Simulation summary

Formula & System & Functional & Result \\
\hline
gaseous GaH(OMe) & name: hydrido(methoxo)gallium & ωB97M-V//ωB97X-D3(BJ) & Ga 4p contribution to the hole orbital after ionisation without geometry relaxation 34 %; Ga 4s contribution to the hole orbital after ionisation without geometry relaxation 29 %; H 1s contribution to the hole orbital after ionisation without geometry relaxation 16 %; O 2p contribution to the hole orbital after ionisation without geometry relaxation 14 %; proportion of the orbital vacated on vertical ionisation lying outside the occupied shells of the free atoms 7 %; r_rms (ionized orbital, vertical ionization) 1.8 angstrom \\
gaseous GaMe(tBu) & name: (tert-butyl)(methyl)gallium & ωB97M-V//ωB97X-D3(BJ) & Ga 4p contribution to the hole orbital after ionisation without geometry relaxation 42 %; C 2p contribution to the hole orbital after ionisation without geometry relaxation 22 %; Ga 4s contribution to the hole orbital after ionisation without geometry relaxation 20 %; H 1s contribution to the hole orbital after ionisation without geometry relaxation 6 %; proportion of the orbital vacated on vertical ionisation lying outside the occupied shells of the free atoms 7 %; r_rms (ionized orbital, vertical ionization) 2.0 angstrom \\
gaseous GaMe(SiMe3) & name: methyl(trimethylsilyl)gallium & ωB97M-V//ωB97X-D3(BJ) & Ga 4p contribution to the hole orbital after ionisation without geometry relaxation 52 %; Ga 4s contribution to the hole orbital after ionisation without geometry relaxation 14 %; Si 3p contribution to the hole orbital after ionisation without geometry relaxation 9 %; C 2p contribution to the hole orbital after ionisation without geometry relaxation 8 %; H 1s contribution to the hole orbital after ionisation without geometry relaxation 4 %; proportion of the orbital vacated on vertical ionisation lying outside the occupied shells of the free atoms 8 % \\
gaseous GaMe(NEt2) & name: (diethylamido)(methyl)gallium & ωB97M-V//ωB97X-D3(BJ) & Ga 4p contribution to the hole orbital after ionisation without geometry relaxation 37 %; Ga 4s contribution to the hole orbital after ionisation without geometry relaxation 28 %; C 2p contribution to the hole orbital after ionisation without geometry relaxation 16 %; N 2p contribution to the hole orbital after ionisation without geometry relaxation 5 %; H 1s contribution to the hole orbital after ionisation without geometry relaxation 4 %; proportion of the orbital vacated on vertical ionisation lying outside the occupied shells of the free atoms 6 % \\